DFT results

At the PBEsol level, a sheet of aluminum monoselenide (AlSe) (at the lattice parameters of GaSe) shows a hole mass (harmonic mean over directions) of 2.563 m_e.
At the PBE+D3(BJ) level, Mo2SSe3 in P3m1 (+1% biaxial strain in the (0001) plane) shows a hole mass (harmonic mean over directions) of 0.816 m_e, an energy relative to the unstrained cell of 2.748 meV/atom and a mean in-plane stress, positive in tension of 2.342 GPa.
According to PBE, rhombohedral In2N5Y3 in R-3m has a hole mass (harmonic mean over directions) of 0.603 m_e, a shear modulus (Hill average) of 81.73 GPa, a Young's modulus (Hill average) of 209.0 GPa, an elastic constant C11 of 303.1 GPa and an elastic constant C12 of 97.92 GPa.
According to AM05, rhombohedral GeN8Si5 in R-3m (under 3 GPa pressure) (remark: doubtful) has a hole mass (harmonic mean over directions) of 0.994 m_e.
According to MS2, rhombohedral zinc silicon nitride (ZnSiN2) in R3m has a hole mass (harmonic mean over directions) of 0.598 m_e.
At the PBE level, BiInS2Te in Imm2 shows a hole mass (harmonic mean over directions) of 1.313 m_e.
At the PBE+D3(BJ) level, trigonal Pt2S6Sn in P-31m ((0001) plane strained biaxially by +2%) shows a hole mass (harmonic mean over directions) of 0.654 m_e, an energy relative to the unstrained cell of 8.798 meV/atom and a mean in-plane stress, positive in tension of 3.489 GPa.
At the PBE level, orthorhombic O6SnSr2Zr in Pmm2 (remark: doubtful) shows a hole mass (harmonic mean over directions) of 1.355 m_e.